MgCdSiGeO6 in R3 (+2.25% biaxial strain in the (0001) plane, other dimensions held) was studied in revPBE (remark: doubtful: it includes the strain energy of another functional's geometry), where its elastic strain energy equals 4.970 meV/atom.

triclinic Na<sub>6</sub>AsPS<sub>4</sub>Se<sub>4</sub> in P1 (+1% equibiaxial strain in (001), other strain components zero) was studied in PET-OMAD-S+D3(BJ) (machine-learned potential), where its elastic strain energy equals 0.889 meV/atom and its average in-plane stress (σ<sub>xx</sub> + σ<sub>yy</sub>)/2 (tensile > 0) equals 0.656 GPa.

tetragonal GeSi<sub>2</sub> in I-4m2 (+1% equibiaxial strain in (001), other strain components zero) was studied in DFT (LDA), where its elastic strain energy equals 2.521 meV/atom and its average in-plane stress (σ<sub>xx</sub> + σ<sub>yy</sub>)/2 (tensile > 0) equals 1.979 GPa.

Within PBE+D3(BJ), orthorhombic NbWMo<sub>2</sub>S<sub>8</sub> in Pmm2 (uniaxially strained by -1% along [100]) is found to have an elastic strain energy of 1.275 meV/atom and a σ (uniaxial, tension positive) of -2.200 GPa.

Within MACE-MPA-0 (machine-learned potential), MgZnO2 in P3m1 (+2% biaxial strain in the (0001) plane) is found to have an elastic strain energy of 6.001 meV/atom and an average in-plane stress (σ<sub>xx</sub> + σ<sub>yy</sub>)/2 (tensile > 0) of 3.708 GPa.

trigonal Na<sub>2</sub>PdC<sub>2</sub> in P-3m1 ((0001)-plane biaxial strain: +2.4%) was studied in PET-OMat-S (machine-learned potential), where its elastic strain energy equals 4.131 meV/atom and its average in-plane stress (σ<sub>xx</sub> + σ<sub>yy</sub>)/2 (tensile > 0) equals 1.391 GPa.

K2NiF4-type Sr<sub>2</sub>SnO<sub>4</sub> in I4/mmm (+1.5% equibiaxial strain in (001), other strain components zero) was studied in DFT-PBE, where its elastic strain energy equals 4.714 meV/atom and its average in-plane stress (σ<sub>xx</sub> + σ<sub>yy</sub>)/2 (tensile > 0) equals 3.343 GPa.

Within DFT-PBE, trigonal CdZnSSe in P3m1 ((0001)-plane biaxial strain: -1%) is found to have an elastic strain energy of 1.620 meV/atom and an average in-plane stress (σ<sub>xx</sub> + σ<sub>yy</sub>)/2 (tensile > 0) of -0.961 GPa.

A 2D sheet of Sb<sub>2</sub>SeTe<sub>2</sub> (ε<sub>biax</sub> = -1% in plane) was studied in PET-OMat-S (machine-learned potential), where its elastic strain energy equals 1.352 meV/atom and its mean normal membrane stress (tension positive) equals -0.687 N/m.

Within MACE-MPA-0 (machine-learned potential), WO3 in Cmcm (+3% shear strain between [001] and [100]) is found to have an elastic strain energy of 2.544 meV/atom and a shear stress τ of 1.869 GPa.

Within SCC-DFTB (tight binding), cubic C in Fd-3m (under +5.4% shear between [110] and [001]) is found to have an elastic strain energy of 32.69 meV/atom and a shear stress τ of 34.37 GPa.

Within GFN1-xTB (tight binding), a 2D sheet of WMoS<sub>2</sub>Se<sub>2</sub> (ε<sub>biax</sub> = +1.6% in plane) is found to have an elastic strain energy of 5.544 meV/atom and a mean normal membrane stress (tension positive) of 1.732 N/m.

hexagonal MoCrC<sub>2</sub> in P6<sub>3</sub>/mmc ((0001)-plane biaxial strain: -0.5%) was studied in DFT-PBEsol, where its elastic strain energy equals 1.068 meV/atom and its average in-plane stress (σ<sub>xx</sub> + σ<sub>yy</sub>)/2 (tensile > 0) equals -3.543 GPa.

Within DFT (LDA), CdSnTe2 in Cmmm (+3% shear strain between [010] and [001]) is found to have an elastic strain energy of 1.345 meV/atom and a shear stress τ of 0.510 GPa.

A 2D sheet of CrTe<sub>2</sub> (uniaxial strain of +4% in the sheet plane, transverse to the shortest primitive vector) was studied in CHGNet 0.3.0 (machine-learned potential), where its elastic strain energy equals 2.368 meV/atom and its in-plane uniaxial stress (+ tensile, − compressive) equals 0.479 N/m.

rhombohedral Ag in R-3m (+3% [1-100] uniaxial strain, lateral dimensions fixed) was studied in DFT-r2SCAN (remark: doubtful), where its elastic strain energy equals 6.645 meV/atom.